DFT results

| Formula | Space group | System | Theory | Result |
|---|---|---|---|---|
| HfCo2B2 | No. 139 | - | BEEF-vdW | lowest optical-branch frequency at the BZ center (negative for an imaginary mode) 169.5 cm-1 |
| InGaS2 | P21/m | +0.8% biaxial strain in the (010) plane | HSE06 hybrid DFT | theoretical E_gap 1.57 eV |
| K2CaTiS4 | P2/m | - | r2SCAN+D3(BJ)-ATM | hole effective mass (harmonic mean over directions) 0.521 m_0 |
| In2Ga2S3Se | P3m1 | at 4.5 GPa | rVV10 | lowest optical-branch frequency at the BZ center (negative for an imaginary mode) 31.22 cm-1 |